DFT results

| formula | space group | case | functional | remark | result |
|---|---|---|---|---|---|
| Pb6Se5Te | C2/m | (010) surface, 19.6 Å film | HISS | - | EA 4.04 eV |
| RuCo2Cu | P4/mmm, #123 | neutral Cu vacancy (V_{Cu}), 32-atom cell, μi = μi(pure element) | r2SCAN+rVV10 | - | E_form 1.79 eV |
| ordered Si0.5Sn0.5 | Pm, #6 | As at the Sn position (As_{Sn}) (site 3 of 6), 1 of 12 replaced | r2SCAN | doubtful | substitution energy E_sub -0.20 eV |
| SrCuGaSi2 | I-4m2, #119 | - | r2SCAN-L | - | DOS within ~0.4 eV of EF 0.202 states/eV per atom |